DFT results

Experiment gives NdB6 (Pm-3m) a C11 of 469 GPa (single crystal, 200 K, ultrasonic), a C12 of 73 GPa (single crystal, 200 K, ultrasonic) and a C44 of 59 GPa (single crystal, 200 K, ultrasonic). Within r²SCAN, NdB6 (neodymium hexaboride) (Pm-3m) is found to have a single-crystal elastic constant C11 of 485 GPa, a single-crystal elastic constant C12 of 30.1 GPa and a single-crystal elastic constant C44 of 74.3 GPa.